Crystal  Space group  Case  Functional  Sb Mössbauer isomer shift with respect to InSb [mm/s]  e²qQ for Sb [mm/s]  Principal component of the electric field gradient at the antimony site [×10²¹ V/m²]  Quadrupole asymmetry parameter for antimony
orthorhombic ZrGaSb  Fdd2  Sb-121 Mossbauer data  DFT (r2SCAN)  0.35  8.10  -18.5  0.54
Ba2ZnSb  Amm2  121Sb Mössbauer spectrum  r²SCAN+rVV10  0.96  4.83  -11.0  0.52
monoclinic Sc4SnSbTe2  P2/m  Sb-121 Mossbauer data  r²SCAN+rVV10  1.50  -0.19  0.44  0.21
monoclinic LaSbAs2  Cm  Sb-121 Mossbauer data  r²SCAN+rVV10  -1.86  8.79  -20.0  0.49